r2SCAN on r2SCAN+rVV10 geometries run on (-111)-oriented monoclinic HfO2 after surface hydroxylation (2.3 × 10¹⁴ terminal and 2.3 × 10¹⁴ bridging OH groups/cm²), N atom (bonded to 3 F, and to Hf of the surface) of intact adsorbed NF3, 0.76 nm⁻² coverage (remark: at best metastable, as a reacted form is lower; less sure, as electrons probably drifted into a level that the hole pulls down) finished: Q_Bader of N (final state, incl. core-hole charge) = 0.50 e, Bader electrons gained by the adsorbate upon core-hole creation (overestimates the charge transfer) = 0.45
r2SCAN on r2SCAN+rVV10 geometries run on amorphous Si3N4 with 4.3 NH2 and 4.3 NH per nm², surface N atom (bonded to 2 H and Si, and to Si of the adsorbate; 0.9 Å below the adsorbate-free surface's top heavy atom) beside intact adsorbed SiH2Cl2, coverage 0.86 per nm² (remark: one small patch, and a learned potential made the glass; the surface is metastable, as it has a lower form) finished: Q_Bader of N (ground state) = -1.66 e, Q_Bader of N (final state, incl. core-hole charge) = -1.50 e
r2SCAN on r2SCAN+rVV10 geometries run on pristine p(2×2)-reconstructed Si(100) with buckled dimers, N atom (bonded to H and 2 Si, and to Si of the surface) of intact adsorbed SiMe3(NHSiMe3), 0.85 nm⁻² coverage (remark: at best metastable, as a reacted form is lower) finished: Q_Bader of N (ground state) = -2.02 e, Q_Bader of N (final state, incl. core-hole charge) = -1.65 e, Bader electrons gained by the adsorbate upon core-hole creation (overestimates the charge transfer) = 0.25
DFT-r2SCAN run on Cu in Fm-3m, #225, nitrogen interstitial at a coherent twin boundary (CTB) lying on (111) finished: Bader charge on N at the most stable fault site = -1.25 e, nearest-neighbour distance of N at the lowest-energy site in the fault = 1.912 Å, QTAIM charge of N at a site remote from the fault = -1.26 e, nearest-neighbor distance of N far from the fault = 1.913 Å, defect relaxation volume away from the fault, in the bulk-like region = 9.9 Å^3
r2SCAN on r2SCAN+rVV10 geometries run on Ir(111)-(2×2)-O (θ = 1/4, fcc sites), N atom (bonded to 2 C and Hf; N-C 1.45 Å, N-Hf 2.09 Å) of intact adsorbed HfCp(NMe2)3, 0.98 nm⁻² coverage (remark: the hole is probably overscreened in this small cell; a charge-transfer final state, so the main line may lie higher) finished: Q_Bader of N (final state, incl. core-hole charge) = -1.18 e, Bader electrons gained by the adsorbate upon core-hole creation (overestimates the charge transfer) = 0.67
DFT-r2SCAN run on GaN, complex formed by Al incorporated on the Ga sublattice and O incorporated on the N sublattice, charge state +1 finished: Q_N (Bader, single atom at r = 2.3 Å from the defect centre) = -1.81 e, mean Bader charge on 2 N atoms at 2.4 Å from the defect centre = -1.82 e, mean Bader charge on 3 Ga atoms at 2.6 Å from the defect centre = 1.64 e, Q_N (Bader, single atom at r = 3.0 Å from the defect centre) = -1.61 e, mean Bader charge on 2 Ga atoms at 3.3 Å from the defect centre = 1.62 e, Q_N (Bader, single atom at r = 3.3 Å from the defect centre) = -1.61 e
DFT-r2SCAN run on sinoite (Si2N2O), complex formed by B incorporated on the Si sublattice and a H interstitial, charge 0, atom: N with 1 B at 1.49 Å and 2 Si at 1.74 to 1.75 Å, 1.5 Å from the defect finished: QTAIM atomic charge of N in the ground state = -2.27 e, N Bader charge variation ΔQ with respect to the perfect lattice = 0.04 e
DFT-r2SCAN run on amorphous HfO2 between TiN(111) electrodes with 5.2 more O per nm², N atom (bonded to 6 Ti at 2.12 to 2.16 Å; 3.6 Å into the electrode from the electrode's outer plane) in a stack (remark: one small model of the interface; the stack has a lower, rebuilt form) finished: topological (Bader) charge of N in the ground state = -1.81 e
r2SCAN on r2SCAN+rVV10 geometries run on pristine p(2×2)-reconstructed Ge(100) with buckled dimers, N atom (in C6H18HfN3; bonded to 2 C and Hf, and to Ge of the surface) of the adsorbed product of the step Hf(NMe2)4 → Hf(NMe2)3* + NMe2*, 0.78 nm⁻² coverage (remark: the product may have lower forms) finished: Q_Bader of N (ground state) = -1.32 e, Q_Bader of N (final state, incl. core-hole charge) = -1.23 e, Bader electrons gained by the adsorbate upon core-hole creation (overestimates the charge transfer) = 0.35
r2SCAN on r2SCAN+rVV10 geometries run on bare RuAl(110), N atom (bonded to H and 2 C, and to Ru of the surface) of intact adsorbed HNEt2, coverage 1.00 per nm² finished: Q_Bader of N (ground state) = -1.09 e, Q_Bader of N (final state, incl. core-hole charge) = -1.16 e, Bader electrons gained by the adsorbate upon core-hole creation (overestimates the charge transfer) = 0.42
r2SCAN on r2SCAN+rVV10 geometries run on hydroxylated α-Al2O3(0001) surface with 15.3 bridging OH groups per nm², N atom (in NH2; bonded to 2 H, and to O of the surface; accepting an H bond from O) of reacted NH (turned into NH2 (with H from the slab, on O)), 0.73 nm⁻² coverage (remark: other products may be lower) finished: Q_Bader of N (ground state) = -0.64 e, Q_Bader of N (final state, incl. core-hole charge) = -0.77 e, Bader electrons gained by the adsorbate upon core-hole creation (overestimates the charge transfer) = 0.55
DFT-r2SCAN run on 2H-MoS2, complex formed by N incorporated on the S sublattice and N incorporated on the S sublattice, 2H polytype, at the measured lattice, charge 0, atom: N with 1 N at 1.53 Å and 3 Mo at 2.03 Å, part of the defect finished: QTAIM atomic charge of N in the ground state = -0.84 e
r2SCAN on r2SCAN+rVV10 geometries run on bare CoSi2(111) slab whose topmost trilayer is Si–Co–Si, N atom (bonded to 2 C and Si, and to Si of the surface) of intact adsorbed SiH3(NEt2), 0.91 nm⁻² coverage (remark: at best metastable, as a reacted form is lower) finished: Q_Bader of N (ground state) = -1.57 e, Q_Bader of N (final state, incl. core-hole charge) = -1.36 e, Bader electrons gained by the adsorbate upon core-hole creation (overestimates the charge transfer) = 0.37
DFT-r2SCAN run on h-BN in P63/mmc, B on N's site, at the measured lattice, charge -2, atom: N with 3 B at 1.42 to 1.55 Å, 2.8 Å from the defect finished: QTAIM atomic charge of N in the ground state = -2.20 e, N Bader charge variation ΔQ with respect to the perfect lattice = 0.02 e
r2SCAN on r2SCAN+rVV10 geometries run on clean C54-TiSi2(001), N atom (in C8H24N4Ta; bonded to 2 C and Ta, and to Ti of the surface; one of 2 alike) of reacted Ta(NMe2)5 (split into C8H24N4Ta (on Si and Ti) and C2H6N (on Ti)), 0.64 nm⁻² coverage (remark: the thin slab distorts; the surface is metastable, as it has a lower form; other products may be lower) finished: Q_Bader of N (ground state) = -1.28 e, Q_Bader of N (final state, incl. core-hole charge) = -1.21 e, Bader electrons gained by the adsorbate upon core-hole creation (overestimates the charge transfer) = 0.65
r2SCAN on r2SCAN+rVV10 geometries run on clean (10-10)-oriented AlN surface, surface N atom (bonded to 3 Al, and to Ga of the adsorbate; 0.1 Å above the adsorbate-free surface's top heavy atom) beside intact adsorbed GaMe3, 1.08 nm⁻² coverage (remark: partly dissociated, with a bond stretched by over 18%; at best metastable, as a reacted form is lower) finished: Q_Bader of N (ground state) = -2.21 e, Q_Bader of N (final state, incl. core-hole charge) = -1.68 e